Crystal, Case, Functional, Remark, Result
monoclinic ZrO2(-111) hydroxylated to 4.5 bridged OH groups/nm², "Cl atom (bonded to O and Zr of the surface; accepting an H bond from O) of reacted Cl2 (split into Cl (on Zr) and ClHO (with OH from the slab, on Zr)), adsorbed at a surface density of 0.75 × 10¹⁴ per cm²", PBEsol ΔSCF on r2SCAN+rVV10 geometries, "not checked against measurements; other products may be lower; less sure, as electrons probably drifted into a level that the hole pulls down", Cl 2p3/2 core-level shift (CLS) from Cl bonded to Cl in the free Cl2 molecule -2.42 eV
the gas-phase ion-pair formation e⁻ + BCl3(PH3) → BCl3⁻ + PH3⁺ + e⁻, -, ωB97M-V//ωB97X-D3(BJ), not checked against measurements, 0 K thermochemical limit for the reaction 9.60 eV
one Ne atom on defective freestanding ML h-BN (single V_N), "the relaxed defect's two sides differ, and one is called the upper, in its physisorption well on the upper side", r2SCAN+rVV10, -, total magnetization 1 μB
a shorted capacitor of wurtzite Al0.67Sc0.33N (0001) between Al-ended IrAl(001) electrodes, "8 cation planes thick, ordered alloy with zigzag chains of the rarer cation, CsCl-type IrAl strained to fit the film, abrupt single-domain model", TASK on r2SCAN+rVV10 geometries, not checked against measurements; the electrode is strained by up to 5.7%, out-of-plane electric field in the film (negative when opposite to the polarization) 7.9 MV/cm
bare Pt(111), "reaction RuCp2 → Ru(C5H5)* + C5H5* (RuCp2 = bis(cyclopentadienyl)ruthenium), 1.07 nm² cell, gas at 10 Pa", transition-state theory on r2SCAN+rVV10, this method missed its lab check on sticking probabilities; a higher saddle may lie on the way; crowded by its periodic images; its electronic state is in doubt; the adsorbed molecule has a nearly broken bond, "log10(r_net / s⁻¹) per site at 150 °C, competing reactions neglected 4.2; log10(r_net / s⁻¹) per site at 250 °C, competing reactions neglected 4.1; log10(r_net / s⁻¹) per site at 350 °C, competing reactions neglected 4.0; log10(r_net / s⁻¹) per site at 450 °C, competing reactions neglected 3.7"
H_i in a-In-Ga-Zn-O (In:Ga:Zn = 2:1:1), S6 (171-atom structural model), r2SCAN + transition-state theory, "a learned potential made the glass; the activation energy is too high, to judge by measurements", log₁₀(D / cm² s⁻¹) in charge state +1 at 100 °C -18.3; log₁₀(D / cm² s⁻¹) in charge state +1 at 200 °C -14.8; log₁₀(D / cm² s⁻¹) in charge state +1 at 300 °C -12.6; log₁₀(D / cm² s⁻¹) in charge state +1 at 400 °C -11.0
gas-phase dissociative ionization e⁻ + GaMe2(dmae) → GaMe(dmae)⁺ + CH3 + 2 e⁻, dmae: 2-dimethylaminoethoxo, PBE0-D3(BJ)//ωB97X-D3(BJ), not checked against measurements, 0 K thermochemical limit for the reaction 8.30 eV
otherwise uncovered silicon (001) surface with 2×1 periodicity, "reaction CH2* → CH* + H* (decomposition of an adsorbed fragment; the group's H moves to a surface Si atom that is two bonds from its site) bridging the two atoms of one dimer (Si and Si), periodic surface cell, 2.36 nm²", rev-vdW-DF2//r2SCAN+rVV10, not checked against measurements, E_rxn 0.54 eV